DFT results

r2SCAN predicts that Pt2Sc5 [#72] has a formation energy of -0.87 eV/atom.
r2SCAN gives Co2HfTa3 [#42] a formation energy of -0.16 eV/atom.
r2SCAN+rVV10 gives CdZnGe2Sb4 [I-4] a formation energy of 0.00 eV/atom.
r2SCAN+rVV10 gives olivine-type LiO4ScSi a formation energy of -3.27 eV/atom.